DFT results

Ti2TaSiGe5 (C2, No. 5) | PBEsol | bulk modulus 146 GPa
Ta10Nb (C2/m, No. 12) | SevenNet-l3i5 (machine-learned potential) | bulk modulus 195 GPa
FePd5 (Cmmm) | PET-OMat-S (machine-learned potential) | bulk modulus 141 GPa
Ru2Co3Ni9Zn2 (Fmm2, No. 42) | MACE-MPA-0 (machine-learned potential) | bulk modulus 192 GPa
LaIr2In2 (I4/mmm, No. 139) | PET-MAD-S 1.6 (machine-learned potential) | bulk modulus 112 GPa
ordered Mg1.5Zn0.5AgF5 (Cm, No. 8) | PBEsol | bulk modulus 73 GPa
Nb4Co3IrPb4 (P-43m, No. 215) | HISS | bulk modulus 178 GPa
MoAsP (P1, No. 1) | PET-OMat-S (machine-learned potential) | bulk modulus 153 GPa
HgMg2SeSTe (Cm, No. 8) | PET-OMat-S (machine-learned potential) | bulk modulus 42 GPa
YCoSi (P4/nmm, No. 129) | PBEsol | bulk modulus 102 GPa
Ti4CoGe3 (I4/mcm, No. 140) | PBEsol | bulk modulus 156 GPa
LaZn2GaGe (Imm2, No. 44) | PBEsol | bulk modulus 81 GPa